Simulation summary

GaFe<sub>8</sub> (space group I4/mmm, #139) by DFT (PBEsol) → mean spin polarization of the phonon-limited electrical conductivity 83 %, highest spin polarisation of the phonon-limited conductivity along any direction 85 %, absolute value of the average spin polarisation of the phonon-limited current 83 %, phonon-limited resistivity along the most conductive direction at room temperature 19.45 μΩ·cm
Co2VGe (space group Fm-3m) by DFT (PBEsol) → mean spin polarization of the phonon-limited electrical conductivity 68 %, highest spin polarisation of the phonon-limited conductivity along any direction 68 %, absolute value of the average spin polarisation of the phonon-limited current 68 %, phonon-limited resistivity along the most conductive direction at room temperature 98.66 μΩ·cm
RhMn (space group Pm-3m, #221) by DFT (PBEsol) → mean spin polarization of the phonon-limited electrical conductivity -6 %, highest spin polarisation of the phonon-limited conductivity along any direction 6 %, absolute value of the average spin polarisation of the phonon-limited current 6 %, phonon-limited resistivity along the most conductive direction at room temperature 6.60 μΩ·cm
FePd8 (space group I4/mmm) by DFT (PBEsol) → mean spin polarization of the phonon-limited electrical conductivity 64 %, highest spin polarisation of the phonon-limited conductivity along any direction 64 %, absolute value of the average spin polarisation of the phonon-limited current 64 %, phonon-limited resistivity along the most conductive direction at room temperature 5.65 μΩ·cm